At the PBEsol on HSE06 geometries level, a vacancy–W defect pair (V_Zn–W_In) in IGZO (InGaZnO4) [P2/m, monoclinic] (Ga and Zn ordered in rows, charge +2, spin 1/2, on the In site with 6 O at a mean 2.19 Å, about C1 symmetry, nucleus: Zn with 4 O at 1.97 to 2.00 Å, 2.0 Å from the atom with the most spin) (remark: not fully relaxed; the isotropic part lacks core polarization) shows a ⁶⁷Zn isotropic hyperfine interaction A_iso of -16.3 MHz and a b(⁶⁷Zn) (hyperfine convention A∥ = a + 2b) of -2.26 MHz.